Calculated properties

Compound  Theory  Remark  Thermochemical threshold E_th(0 K) [eV]
gas-phase DEA channel HfH3(SH) + e⁻ → HfH3 + SH⁻  r²SCAN-D4//ωB97X-D3(BJ)  not checked against measurements  2.08
reaction PI2(g) + e⁻ → PI(g) + I⁻(g)  r²SCAN-D4//ωB97X-D3(BJ)  not checked against measurements  -0.93